DFT results

r²SCAN with HSE06 band edges gives Mg on a-HfO₂ (remark: a learned potential made the glass; doubtful) a p-type Schottky barrier height of 4.64 eV. r²SCAN+rVV10 with HSE06 band edges gives a film of BaTe(100) [Fm3̄m] on CaO(100) [Fm3̄m] a VBO (BaTe − CaO) of 1.65 eV and a CBO (BaTe − CaO) of -1.62 eV. DFT-r2SCAN predicts that Ca₄OS₃ in Pmn2₁ has a crystal density of 2.25 g cm⁻³, an energy relative to competing phases of 210 meV atom⁻¹ and a cohesive energy of the solid of 4.94 eV atom⁻¹. HSE06 with spin–orbit coupling predicts that Ga₀.₃₇₅In₀.₆₂₅As/Al₀.₃₇₅In₀.₆₂₅As (substrate: In₀.₅Al₀.₅As(001)) has a CBO (Al0.375In0.625As − Ga0.375In0.625As) of 0.427 eV, a VBO (Ga0.375In0.625As − Al0.375In0.625As) of 0.185 eV, a computed Eg(In₀.₆₂₅Ga₀.₃₇₅As) of 0.540 eV and a computed Eg(In₀.₆₂₅Al₀.₃₇₅As) of 1.15 eV. r²SCAN with HSE06 band edges predicts that Fe/GaAs(001) (remark: this method failed a lab check: a barrier's change between two contacts on one III–V crystal; this method failed a lab check: a barrier's change between two nitrides or other such compounds on Si or Ge) has an n-type Schottky barrier height of 0.576 eV and a p-type Schottky barrier height of 0.649 eV. Experiment gives Fe on GaAs a Schottky barrier for electrons of 0.81 eV (single crystal, (100) face, n-type, capacitance-voltage) and a Schottky barrier for holes of 0.6 eV (single crystal, (100) face, p-type, I-V). r²SCAN+rVV10 gives Fm-3m CaO(100) on P-4m2 AlGaAs2(100) [zincblende (110)] a work of separation of 0.773 J m⁻², a shortest distance across the interface of 1.83 angstrom and an interface dipole (ID) of -3.05 eV. r²SCAN+rVV10 with HSE06 band edges gives a TiRu(111) [Pm3̄m] contact to YNbO₄(010) [C2/c] (remark: this method failed a lab check: a barrier's change between two metals on one substrate) an n-type Schottky barrier height of 0.731 eV and a p-type Schottky barrier height of 4.45 eV. DFT-r2SCAN predicts that Mg₃SSe₂ in Cc has a crystal density of 2.91 g cm⁻³, an energy relative to competing phases of 18 meV atom⁻¹ and a cohesive energy of the solid of 3.71 eV atom⁻¹. r²SCAN+rVV10 gives W(100) [Pm3̄n]/MgF₂(110) [P4₂/mnm] (remark: this method failed a lab check: work of separation) a work of separation of 0.715 J m⁻². r²SCAN+rVV10 with HSE06 band edges predicts that a ThRh₃(110) [Pm3̄m] contact to CsCl(110) [Pm3̄m] (remark: this method failed a lab check: a barrier's change between two metals on one substrate) has an n-type Schottky barrier height of 2.24 eV and a p-type Schottky barrier height of 4.35 eV. r²SCAN+rVV10 with HSE06 band edges predicts that MoS2 on SiH (remark: this method failed a lab check: barrier for holes) has a VBO (SiH − MoS₂) of 0.701 eV. r²SCAN+rVV10 with HSE06 band edges gives a film of TiO₂(112) [I4₁/amd] on InGaP₂(112) [P4̄m2] [zincblende (110)] a VBO (TiO₂ − InGaP₂) of -2.40 eV and a CBO (TiO₂ − InGaP₂) of -0.592 eV. r²SCAN+rVV10 gives CaF₂(111) [Fm3̄m]/Ge(111) [Fd3̄m] a work of separation of 0.366 J m⁻², a shortest distance across the interface of 3.33 angstrom and an interface dipole (ID) of -0.217 eV. r²SCAN+rVV10 with HSE06 band edges predicts that a film of Ar(110) [Fm3̄m] on CdP₂(100) [Pna2₁] has a VBO (Ar − CdP₂) of -6.15 eV and a CBO (Ar − CdP₂) of 2.14 eV. r²SCAN+rVV10 gives single-layer α-In₂Se₃ (tetrahedral In down) in contact with VSe₂ a work per unit area to rigidly separate the interface of 0.244 J m⁻², an interfacial spacing of 3.46 angstrom, a contact work function of 5.23 eV and a vacuum-level shift ΔE_vac upon sheet adsorption of 1.25 eV. r²SCAN+rVV10 with HSE06 band edges predicts that Fm-3m CdO(100) on R-3c Al2O3(0001) has a VBO (CdO − Al₂O₃) of 1.71 eV and a CBO (CdO − Al₂O₃) of -5.61 eV.